With r²SCAN+rVV10, we obtain for the reaction O-AlMe2* + O3 → O-AlMe(OOOMe)* (oxidant's insertion; following O-H* + AlMe3 → O-AlMe2* + CH4; the grafted Al is bonded to one O and one OH of the surface) on alpha-cristobalite SiO2 (101) surface, single silanol coverage 4.9 /nm² (1.63 nm² cell) a qB(reacting Al, TS) of 2.46 e and a qB(reacting C, TS) of -0.35 e. Calculations on the etch step *Al + *NH + HF(g) + HF(g) → *Al-F + *NH-H + HF(g) (HF splitting its H-F bond over Al and NH, with a second HF as the proton's relay) on AlN(10-10), with one F on each top Al and one H on each top N (0.93 nm² cell) with r²SCAN+rVV10 (remark: the saddle covers only a later part of the step; charges from the smooth valence density) yield an AIM atomic charge of the reacting Al at the TS geometry of 2.47 e and an AIM atomic charge of the reacting N at the TS geometry of -1.96 e. With r²SCAN+rVV10, we obtain for the reaction H2(g) + CH3* → H* + CH4(g) (exchange with a surface group; the molecule's H atom bonds to the surface group's C atom, and the rest of the molecule stays on the surface) at a surface Al atom on AlAs (110) surface, otherwise clean (a neighbouring As bears H, 1.36 nm² cell) a qB(reacting Al, TS) of 2.15 e and a qB(reacting C, TS) of -0.69 e.